Calculated properties

| compound | space group | case | method | remark | defect formation energy [eV] |
|---|---|---|---|---|---|
| ordered Ga0.6Al0.4P0.4As0.6 | Cm | neutral arsenic monovacancy (next to 4 Ga), 30-atom cell, from the pure elements | PW91 | doubtful: it includes the strain energy of another functional's geometry | 2.72 |
| In5AlN6 | P3m1 | neutral oxygen interstitial, 36-atom cell, from the pure elements | GGA-PBE | - | -0.81 |